Calculated properties

According to r2SCAN + spin-orbit coupling, LaZrNi10 (space group Pmmm, orthorhombic) has a lanthanum orbital moment m_orb for S ∥ c of -0.006 Bohr magnetons and a zirconium orbital moment m_orb for S ∥ c of -0.007 Bohr magnetons.

At the r²SCAN level, FeRhIrPd (space group P4mm, tetragonal) shows an iridium electric field gradient (Vzz) of 2.30 ×10²¹ V/m² and an EFG asymmetry parameter η at the Ir site of 0.00.

At the r2SCAN+rVV10 level, Au-197 Mossbauer data on Fr2AuI7 (space group I4/mmm, tetragonal) shows a gold quadrupole splitting Δ of 1.34 mm/s, a gold electric field gradient (Vzz) of 12.6 ×10²¹ V/m² and an EFG asymmetry parameter η at the Au site of 0.00.

At the r2SCAN with HSE06 band edges level, a niobium-on-zirconium substitution (NbZr) in antipolar orthorhombic ZrO2 shows a trap level Et − Ev (1+/0) of 4.07 eV, a trap depth Ec − Et (1+/0) of 1.31 eV and a trap depth Ec − Et (0/1-) of 0.93 eV.